Computed values

Formula; Case; Functional; Remark; Initial-state O 1s core-level binding energy shift relative to the O average in the defect-free film [eV]; Initial-state O 1s core-level shift (CLS) from the same atom's binding energy in the pristine structure [eV]
amorphous Ga-Zn oxide (Ga:Zn = 2:1); "O atom (bonded to 3 Ga; 3.64 Å from the defect) at an O vacancy (charge +2; the missing O was bonded to 2 Ga and 2 Zn; nearest metals Ga at 2.1 Å, Ga at 2.3 Å, Zn at 2.4 Å, Zn at 2.7 Å and Ga at 3.6 Å)"; r2SCAN; "not checked against measurements; a learned potential made the glass; without the cell's charged background, about 0.2 eV higher per unit of positive charge; with the core hole its sign may differ"; 0.19; -0.22
amorphous gallium zinc oxide with an atomic Ga:Zn ratio of 1:5; "O atom (bonded to 4 Zn; 2.58 Å from the defect) at an O vacancy (charge +2; the missing O was bonded to 1 Ga and 3 Zn; nearest metals Zn at 2.2 Å, Zn at 2.4 Å, Zn at 2.8 Å, Ga at 2.9 Å and Ga at 3.1 Å)"; r2SCAN; "not checked against measurements; a learned potential made the glass; includes a lasting rearrangement of the glass; without the cell's charged background, about 0.2 eV higher per unit of positive charge; with the core hole its sign may differ"; 0.90; 0.59
amorphous indium zinc oxide with an atomic In:Zn ratio of 1:2; "O atom (neighbours Zn at 1.91 Å (which has 4 O), Zn at 1.92 Å (4 O), Zn at 1.92 Å (4 O), Zn at 2.10 Å (4 O); 2.66 Å from the defect) at an O vacancy with one H 2.9 Å away (charge -1; as H on metal; the missing O was bonded to 4 Zn; the metals nearest to the vacant site are Zn at 1.5 Å, Zn at 1.6 Å, Zn at 1.8 Å, Zn at 2.3 Å and Zn at 3.2 Å)"; r2SCAN; "not checked against measurements; a learned potential made the glass; it may ionize in a larger cell; metals trap two of the electrons, and in HSE06 such forms are almost never as stable as charge +1; without the cell's charged background, about 0.2 eV higher per unit of positive charge; with the core hole its sign may differ"; -0.40; -0.52
amorphous In-Ga-Zn oxide (In:Ga:Zn = 2:3:1); "O atom (bonded to 1 In and 2 Ga; 2.53 Å from the defect) at an O vacancy (charge +2; the missing O was bonded to 2 In and 1 Ga; nearest metals In at 1.7 Å, Ga at 2.1 Å, In at 2.5 Å, Ga at 2.8 Å and Zn at 3.0 Å)"; r2SCAN; "not checked against measurements; a learned potential made the glass; includes a lasting rearrangement of the glass; without the cell's charged background, about 0.2 eV higher per unit of positive charge; with the core hole its sign may differ"; 0.84; 0.34